Calculated properties

Formula, Symmetry, Functional, Result
Y2SnP, "R-3m, No. 166", r2SCAN+rVV10, DOS at EF with SOC 0.32 per eV per atom
Ba2CuF6, Cmce, r2SCAN+U, main component Vzz of the EFG tensor at Ba 4.62 ×10²¹ V/m²; asymmetry parameter of the electric field gradient at Ba 0.50; Ba quadrupolar coupling constant CQ (absolute value) 26.4 MHz; highest NQR transition frequency for Ba 13.7 MHz; main component Vzz of the EFG tensor at Cu -20.0 ×10²¹ V/m²; asymmetry parameter of the electric field gradient at Cu 0.29
La2(CN2)NBr, Cmmm, r2SCAN, n-type DOS effective mass 0.92 m_e; effective conduction band density of states (300 K) 2.2e+19 cm^-3; gap to the next-higher conduction band 0.72 eV; mh* 1.5 m_e; valence band DOS mass 1.8 m_e; NV (300 K) 5.9e+19 cm^-3
K2Mg5Sn3, "I4/mmm, No. 139", r2SCAN, density of states at the Fermi level 0.29 per eV per atom